Computed values

When unstrained TiO2 (anatase, I41/amd) is measured, the smallest direct gap is 3.5 eV. DFT (r2SCAN) predicts that titanium(IV) oxide (TiO2) (space group Pbcn) (cell parameters taken from SnO2) has a calculated smallest direct gap of 2.521 eV.